* α-cristobalite SiO2(101) slab bearing 4.9 single silanols (≡Si-OH) per square nanometer of surface, band of the antisymmetric Si-O stretch of O bonded to two Si (one mode per cell) at the reacting site before the step Si-O-H* + HfCl4 → Si-O-HfCl3* + HCl (earlier: SiCl4 binds at O-H and loses Cl as HCl, then H2O replaces the grafted group's Cl with OH, releasing HCl (three times)), cell covering 1.6 square nanometres: PBEsol ⟨d⟩ of the stretching bonds 1.616 Å
* OH-terminated α-Al2O3(0001) with 15.3 bridging OH nm⁻², band of the Si-O stretch of O bonded to two Al and Si (one mode per cell) at the reacting site after the step O-H* + O-SiMe2(NMe2)* → (O)2SiMe2* + HNMe2 (earlier: SiMe2(NMe2)2 binds at O-H and loses NMe2 as HNMe2), cell covering 1.4 square nanometres: PBEsol (remark: the product may have lower forms) ⟨d⟩ of the stretching bonds 1.660 Å
* amorphous InGaZnO4 with 6.9 OH/nm², band of the symmetric Si-C stretch of CH3 bonded to Si (one mode per cell) at the reacting site after the step O-H* + SiMe3(NMe2) → O-SiMe3* + HNMe2, cell covering 1.2 square nanometres: PBEsol (remark: one small patch, and a learned potential made the glass; the product may have lower forms) ⟨d⟩ of the stretching bonds 1.875 Å
* pristine Ru(0001) slab, band of the antisymmetric C-H stretch of CH3 bonded to three Ru (one mode per cell) at the reacting site after the step AlMe2(OiPr) → AlMe(OiPr)* + Me*, cell covering 1.0 square nanometres: PBEsol (remark: the product may have lower forms) ⟨d⟩ of the stretching bonds 1.130 Å
* HfO2(-111) (monoclinic, hydroxylated, terminal OH 2.3/nm², bridging OH 2.3/nm²), band of the antisymmetric Hf-O stretch of O bonded to three Hf and Mo (mixed with the Hf-O stretch of O bonded to Hf and Mo; Mo-O stretch of O bonded to three Hf and Mo; one mode per cell) at the reacting site after the step O-H* + MoO2Cl2 → O-MoO2Cl* + HCl, cell covering 1.3 square nanometres: rev-vdW-DF2 (remark: the product may have lower forms) ⟨d⟩ of the stretching bonds 2.169 Å
* pristine Mo(110) slab, band of the antisymmetric C-H stretch of CH2 bonded to C and three Mo (one mode per cell) at the reacting site after the step ZnEt2 → ZnEt* + Et*, cell covering 1.1 square nanometres: r2SCAN+rVV10 (remark: the product may have lower forms) ⟨d⟩ of the stretching bonds 1.126 Å, Cartesian force constant of the bonded pair projected onto the bond axis 22.3 eV/Å²